Simulation summary

crystal & case & theory & remark & result \\
\hline
clean Mo(110) surface & reaction MoO2Cl2 → MoOCl2* + O* at a full inhibitor layer of methanesulfonic acid (bound by MeSO3H → CH3SO3* + ½ H2; 5.9 per nm²), 1.54 nm² surface unit cell & optB88-vdW//r2SCAN+rVV10 & not checked against measurements; includes a rearrangement of the surface; the inhibitors move aside, over an unknown barrier & reaction energy (from the separated reactants to the adsorbed products) -0.40 eV \\
WO(OH)(a) + H(a) → WO(a) + H2O(a) on tetragonal WSi2(112) (Si-terminated) & - & RPBE//rev-vdW-DF2 & this method puts whole depositions too far uphill & reaction energy (each species adsorbed separately) 1.06 eV \\